We ran rev-vdW-DF2//r²SCAN+rVV10 on the removal of one surface atom as SiBr(g) on Si(111) slab with Br surface coverage of 7.8 atoms per square nanometre, built from the bare (2×2) surface with adatoms and rest atoms (1.53 nm² supercell) (remark: not checked against measurements; a rebuilt layer, which a real surface needn't reach; an upper bound) and found that its removal energy of the most easily removed site found, with surface species providing any ligands is 4.22 eV.